Calculated properties

Crystal; Space group; Case; Method; Remark; Result
reaction MoCp(CO)2(NO)* → Mo(CO)2(NO)* + (Cp)* on Mo(110) precovered with 4.6 NH per nm²; -; in-plane cell area 1.75 nm²; optB88-vdW//rev-vdW-DF2; "the same calculation in rev-vdW-DF2 missed its lab check on clean surfaces' barriers; the barrier may be far too high, as the path may not begin at the reactant's lowest pose; DFT didn't follow the whole path"; transition-state level on the energy profile, with the gas-phase reactant as zero -2.63 eV
reaction of the silicon oxynitride model cluster Si(OSiH₃)₂(NH₂)-NHSiH₃ with H₃PO₄ and H₃O⁺ in water to break the Si–N bond; -; associative reaction path, 1 M etchant as a preformed complex, 3 added explicit waters; LC-ωPBE-D3(BJ)/SMD//B3LYP-D4; "this method missed its lab check; the change with temperature is unreliable; probably overstates the barrier, as another protonated group would leave first; ωB97M-V's Si-N barriers are far below those from measured etch rates"; "base-10 logarithm of the per-bond Eyring rate in s⁻¹ at 80 °C and a pre-associated etchant concentration of 1 mol L⁻¹ 9.4; base-10 logarithm of the per-bond Eyring rate in s⁻¹ at 160 °C and a pre-associated etchant concentration of 1 mol L⁻¹ 10.2"
C₂H₆ adsorbate on D0₂₃-type ZrAl₃(110), Al termination; -; -; detailed balance with unit sticking on optB88-vdW//rev-vdW-DF2; the same calculation in rev-vdW-DF2 missed its lab check on binding energies; "log10(k_des/s⁻¹) at 200 °C 11.3; log10(k_des/s⁻¹) at 300 °C 11.6; log10(k_des/s⁻¹) at 400 °C 11.7"
single NO molecule on suspended graphene with a one-ring hexavacancy whose 6 edge carbons are substituted by oxygen; -; -; rev-vdW-DF2 on r2SCAN+rVV10 geometries; "r2SCAN+rVV10 missed its lab check on the few such cases measured; partly strain, at r2SCAN+rVV10's lattice constant"; "saddle-point energy for passage through the sheet, referenced to the gas phase 0.024 eV; barrier to pass through the sheet from its deepest physisorption well 0.217 eV"
α-quartz SiO₂(0001) with 9.7 geminal silanols per nm², after adding 5.6 HF per nm²; -; one impact of a neutral 25 eV Ar atom, θ_i = 0°, aimed at a spot 0.1 Å from the highest-lying Si atom, trajectory line 0.63 Å from O lying 3.1 Å above the top and 0.63 Å from H lying 2.6 Å above the top, T = 0 K, depth counted down from the host's highest atom, negative above it; r2SCAN molecular dynamics; "the total energy wasn't well conserved; one trajectory, not a mean"; "total kinetic energy of the slab atoms after 53.3 fs 11.75 eV; total kinetic energy of the slab atoms after 121.3 fs 11.26 eV; total kinetic energy of the slab atoms after 207.9 fs 9.46 eV; total kinetic energy of the slab atoms after 294.7 fs 7.13 eV; total kinetic energy of the slab atoms after 412 fs 4.69 eV"
ordered GeSe₀.₇₅S₀.₂₅; #2; interstitial W atom, ordered phase of the alloy; DD-RSH-CAM; "a lower state may be missing; spin-orbit coupling matters here, and is left out; less sure for a partly filled d or f shell; this method missed its lab check"; "(0/2-) level relative to the valence band maximum 1.07 eV; (0/2-) level's depth below the conduction band minimum 0.34 eV"
beta-silicon nitride; #176; pair made of a Ge-on-Si substitution and a Hf-on-Si substitution, total spin moment of 1 μB in the -1 charge state and 0 μB in the -2 charge state, with a metastable structure in the -2 charge state; DFT-r2SCAN; "one charge is never the lowest (negative U); this method missed its lab check"; "(-/2-) level relative to the valence band maximum 4.46 eV; (-/2-) level's depth below the conduction band minimum 0.52 eV"
rutile tin dioxide; -; Cd-on-Sn substitution, total spin moment of 3 μB in the +1 charge state and 2 μB in the 0 charge state, with a metastable structure in the 0 charge state; DFT-HSE06; such barriers missed their lab check, and real ones can be far lower; "E_b (Marcus), electron capture, q = +1 1.17 eV; ΔE_b for hole capture, q = 0 (classical, from potential energy curves along the configuration coordinate) 0.00 eV; E_b (Marcus), hole capture, q = 0 0.00 eV"
Ge dangling bond bonded to two Si atoms and one Ge atom near the interface between SiO₂ and fully relaxed Si₀.₇₅Ge₀.₂₅(001); -; 0.9 Å into the Si0.75Ge0.25 from interface 1, total charge 0, reaction: Ge• + HF → Ge-F + H; r2SCAN + harmonic transition-state theory; "one path at one site in one model; the released atom ends up bonded, not free; the products have a lower arrangement; only H's modes are counted; no tunnelling; not checked against measurements"; "reverse H/D kinetic isotope effect at 125 °C 2.4; reverse H/D kinetic isotope effect at 400 °C 1.8"
a-InGaZnO (In:Ga:Zn = 1:3:6); -; "Zn atom (bonded to 4 O; 3.30 Å from the defect) at an O vacancy (charge +2; the missing O was bonded to 1 Ga and 3 Zn; nearest metals Zn at 1.7 Å, Ga at 2.3 Å, Ga at 2.6 Å, Zn at 2.8 Å and Zn at 2.8 Å)"; HSE06 on r2SCAN geometries; "such values missed their lab check; a learned potential made the glass; includes a lasting rearrangement of the glass"; ⁶⁷Zn NMR quadrupolar coupling parameter C_Q -21.9 MHz
the aqueous equilibrium [Cd(CH2N5)(H2O)5]⁺ ⇌ [Cd(CH2N5)(OH)(H2O)4] + H⁺; -; ligand, in any protonation state: 5-aminotetrazolate; ωB97M-V/SMD//B3LYP-D4 with 12 explicit outer waters; "this method missed its lab check; the method's mean absolute error on like measurements is 1.6 log units"; "pK_a at 25 °C 9.4; standard reaction Gibbs energy at 25 °C 53.4 kJ mol⁻¹"
a-InGaZnO (In:Ga:Zn = 1:3:2); -; "O atom (bonded to 2 Ga and 1 Zn; 3.09 Å from the defect) at interstitial H (charge +1; as a hydroxyl; nearest metals Zn at 2.3 Å, In at 2.6 Å, Ga at 2.8 Å, Zn at 2.9 Å and Ga at 2.9 Å)"; DFT-r2SCAN; "such values missed their lab check; a learned potential made the glass; includes a lasting rearrangement of the glass; the sign means little, as η is near 1"; "oxygen-17 quadrupolar coupling C_Q -3.73 MHz; asymmetry parameter η of the electric field gradient tensor 0.92"
gaseous Ir(thd); -; name: (2,2,6,6-tetramethyl-3,5-heptanedionato)iridium; G0W0@ωB97X-D3(BJ)//ωB97X-D3(BJ); not checked against measurements; "electron binding energy of occupied level 1, numbered downward from the highest with degenerate levels taken together 6.6 eV; electron binding energy of occupied level 2, numbered downward from the highest with degenerate levels taken together 6.9 eV; electron binding energy of occupied level 3, numbered downward from the highest with degenerate levels taken together 7.0 eV; electron binding energy of occupied level 4, numbered downward from the highest with degenerate levels taken together 7.8 eV; electron binding energy of occupied level 5, numbered downward from the highest with degenerate levels taken together 9.1 eV; electron binding energy of occupied level 6, numbered downward from the highest with degenerate levels taken together 10.7 eV"
Zn on Zr's site in amorphous Zr41Si11N48; -; mean over sites; DFT-r2SCAN; "not checked against measurements; a learned potential made the glass; other atoms move most in some hops; some hops don't start from their lowest state; only 2 sites gave a value; sites were chosen for an easy hop of the host's atom"; migration energy for exchange with a neighbouring Zr vacancy 0.49 eV
a-InGaZnO (In:Ga:Zn = 2:1:1); -; "Ga atom (with a share of the trapped electrons; neighbours O at 1.85, 1.90 and 1.90 Å; nearest metal Ga at 2.43 Å; 1.11 Å from the defect) at an O vacancy (charge 0; the missing O was bonded to 1 In and 2 Ga; nearest metals Ga at 1.1 Å, Ga at 1.7 Å, In at 2.6 Å, In at 3.0 Å and Zn at 3.3 Å)"; HSE06 ΔSCF on r2SCAN geometries; "not checked against measurements; a learned potential made the glass"; ΔE_B(Ga 2p) with respect to the pristine-film Ga average -0.56 eV
zircon-type hafnium silicate; -; Cu-on-Hf substitution, charge -1, spin 1, about C2v symmetry, nucleus: Cu with 6 O at 1.99 to 2.18 Å, part of the defect and with the most spin; DFT-HSE06; "transition-metal guests' couplings missed their lab check; much of the isotropic part may be the PAW potential's error; the orbital term is left out, and may be large"; "⁶³Cu principal hyperfine coupling constant (smallest in magnitude) -206 MHz; middle-magnitude principal ⁶³Cu HFCC -268 MHz; principal value of A(⁶³Cu) with the largest magnitude -300 MHz; core-polarization contribution to the isotropic hyperfine coupling constant of ⁶³Cu -169 MHz"
dissociation of adsorbed SiH₃N(CH₃)₂ into adsorbed SiH₂N(CH₃)₂ and H on Ni/Si-terminated NiSi(111) with 6.9 preadsorbed Cl atoms per nm²; -; in-plane cell area 1.16 nm²; r2SCAN+rVV10//rev-vdW-DF2; "the same calculation in rev-vdW-DF2 missed its lab check on clean surfaces' barriers; the surface itself rearranges; the layer rearranges into a higher form than its reference, and a lower one may exist"; "E_TS − E_IS, with the adsorbed reactant as initial state 0.70 eV; transition-state level on the energy profile, with the gas-phase reactant as zero -0.12 eV"
interstitial H in amorphous In-Ga-Mg oxide (In:Ga:Mg = 1:1:1); -; mean over sites; HSE06 (relaxed in HSE06); "a learned potential made the glass; not checked against measurements; some of its traps are shallow in r2SCAN, and may ionise in a larger cell"; relative energy of OH beside two trapped electrons with respect to the hydride (q = -1) -0.51 eV
Ag (silver); #225; C at a vacancy trap site, C coordinated by 6 Ag; r2SCAN+rVV10 on rescaled r2SCAN geometries; "not checked against measurements; a site further from the vacancy may bind it more"; "E_b of interstitial C to the vacancy (no ZPE, E_b > 0 for attraction) 0.05 eV; vacancy trap binding energy for the carbon interstitial (attraction positive, r2SCAN ZPVE included) 0.05 eV"
InP (indium phosphide); #216; Cu interstitial at the In core of the perfect 60° dislocation, Burgers vector 1/2⟨110⟩, line along ⟨110⟩, glide plane (111), core structure: glide set, with a 5/7 ring and a single period, one defect per 16.7 Å of line; DFT-r2SCAN; "not checked against measurements; includes the potential of a charged line, which depends on the cell"; (+1/-1) transition level above the bulk valence band maximum for the defect at the dislocation core 0.66 eV
Si_2O≡Si• dangling bond with added SH, near the Al₂O₃/Si(001) interface; -; in the silicon layer, 0.6 Å away from interface 2 with Al₂O₃, bottom (001) face; DFT-HSE06; "one site in one model; the site was built around H, so may be tight; a lower structure may be missing; the passivant also bonds to other atoms; not checked against measurements"; "SH binding energy (positive = bound) vs. the free radical, charge state 0 before and after 3.44 eV; SH removal energy to a free SH radical with E_F at the silicon valence-band maximum 3.14 eV; SH-radical binding energy, positive if bound, Fermi level at the gap center of Si 3.38 eV; ΔE_b (positive if bound) vs. free •SH, E_F = E_c of Si 2.82 eV"
wurtzite ZnO with Cd on 8.33% of the cation sites; -; (0001) film at -2% biaxial strain, one quasi-random Zn44Cd4O48 cell, uniform polarization reversal through the layered hexagonal structure; DFT-r2SCAN; not checked against measurements; "energy barrier for polarization reversal 334.3 meV per formula unit; energy of the switched state relative to the initial state, with the dopant sites unchanged 0.0 meV per formula unit; half the switched polarization along c 91.6 μC/cm2"
indium gallium oxide (amorphous, 2 In per 1 Ga); -; "O atom (bonded to 3 In and 1 Ga; 3.07 Å from the defect) at an O vacancy holding one H (charge -1; as H on metal; the missing O was bonded to 2 In and 1 Ga; nearest metals In at 1.6 Å, Ga at 1.8 Å, In at 2.2 Å, In at 3.5 Å and In at 3.5 Å)"; HSE06 on r2SCAN geometries; "such values missed their lab check; a learned potential made the glass; it may ionize in a larger cell; metals trap two of the electrons, and in HSE06 such forms are almost never as stable as charge +1"; oxygen-17 quadrupolar coupling C_Q 2.04 MHz
4H-silicon carbide; -; pair made of a Ti-on-Si substitution and a C-site vacancy, 4H phase, q = -2, C and Si lattice sites with 4 C–Si distances of 1.88–1.90 Å and 4 Si–C distances of 1.88–1.89 Å, respectively; DFT-r2SCAN; -; "average Bader charge of 3 Si atoms 2.1 Å from the defect center 1.66 e; average Bader charge of 3 C atoms 2.6 Å from the defect center -2.59 e; Bader charge on a single C atom at 3.0 Å from the defect centre -2.74 e; average Bader charge of 2 C atoms 3.2 Å from the defect center -2.74 e; average Bader charge of 4 Si atoms 3.3 Å from the defect center 2.74 e; average Bader charge of 2 C atoms 3.5 Å from the defect center -2.73 e"
Al2SbAs; P-4m2; interstitial Si, an ordered alloy, with the pure elements as reservoirs; r2SCAN+rVV10 with HSE06 band edges; "a lower state may be missing; not checked against measurements"; "midgap formation energy 2.81 eV; equilibrium charge state for a mid-gap Fermi level 2 e"
cleavage by HF₂⁻ with NH₄⁺ of the Si–O bond of Si(NH₂)₃–OSiH₃, a silicon oxynitride cluster, in aqueous medium; -; associative reaction path, 1 M etchant as a preformed complex, 3 added explicit waters; LC-ωPBE-D3(BJ)/SMD//B3LYP-D4; "this method missed its lab check; the change with temperature is unreliable; probably overstates the barrier, as another protonated group would leave first"; base-10 logarithm of the per-bond Eyring rate in s⁻¹ at 80 °C and a pre-associated etchant concentration of 1 mol L⁻¹ -1.8
the reaction W(CH3)Br4* → WBr4* + CH3* on W(110); -; -; r2SCAN+rVV10//rev-vdW-DF2; this method puts whole depositions too far uphill; reaction energy relative to isolated adsorbed species, without coadsorbate interactions -1.10 eV
reconstructed clean monoclinic HfO₂(001) in which each replaced O then gave way to 2 Cl, at 2.8 per nm²; -; recoil ejection of HfCl from the surface, Hf at z_top − 3.62 Å (z_top = highest atom), HfCl kicked as one unit along the outward normal with its shared ligands, bonded to the surface via 5 Hf-O, 1 Hf-Cl and 1 Cl-Hf, A = 1.06 nm², T = 0 K, 25.31 eV recoil, single trajectory; r2SCAN molecular dynamics; -; "potential energy change at 97.28 fs 12.65 eV; potential energy change at 116.19 fs 14.20 eV; potential energy change at 136.16 fs 15.21 eV; potential energy change at 160.57 fs 15.92 eV; potential energy change at 185.43 fs 16.30 eV; potential energy change at 217.41 fs 16.71 eV"
N vacancy in the near-interface region of SiO₂ on polar-face Al₀.₂₅Ga₀.₇₅N; -; interface 2: N-polar Al₀.₂₅Ga₀.₇₅N(0001̄) against SiO₂, site 5.9 Å into Al₀.₂₅Ga₀.₇₅N with 2 Al and 2 Ga neighbours; DFT-HSE06; "one site in one model; not converged with the cell's size; an unsure charge correction; this method missed its lab check"; "effective correlation energy U_eff at charge state +2 -0.04 eV; effective correlation energy U_eff at charge state +1 2.21 eV"
cerium-doped c-SrTiO₃ (Pm-3m) (Ce on 6.25% of Sr sites, 1.0×10²¹ Ce atoms per cm³); -; periodic neutral impurities, r2SCAN lattice of the undoped host, spin-orbit coupling neglected; DFT-r2SCAN; "not checked against measurements; forms that distort the whole host were lower"; "mean energy of the second-lowest minority-spin Ce f level in the conduction band (above the valence band edge) 4.93 eV; bottom of the second-lowest minority-spin Ce f level in the conduction band (above the valence band edge) 4.92 eV; top of the second-lowest minority-spin Ce f level in the conduction band (above the valence band edge) 4.94 eV; filling of the second-lowest minority-spin Ce f level in the conduction band 0.0 %; share on Ce of the second-lowest minority-spin Ce f level in the conduction band 90 %"
SiF₂N(CH₃)₂* → SiFN(CH₃)₂* + F* on the Si/Ti-terminated C54-TiSi₂(131) surface (lattice parameters a < b < c); -; -; optB88-vdW//rev-vdW-DF2; the same calculation in rev-vdW-DF2 missed its lab check; E_TS − E_IS, with the adsorbed reactant as initial state 0.06 eV
planar-constrained hexagonal h-AlN with 8.33% of the cations replaced by Mg and 8.33% by Hf; -; in-plane lattice fixed to that of wurtzite (0001) at 0% biaxial strain, one Al₄₀Mg₄Hf₄N₄₈ special quasirandom structure; r2SCAN+rVV10; -; "ECN of Al 3.5; mean bond length around Al 1.836 Å; ECN of Mg 4.1; mean bond length around Mg 1.987 Å; ECN of Hf 4.3; mean bond length around Hf 2.012 Å"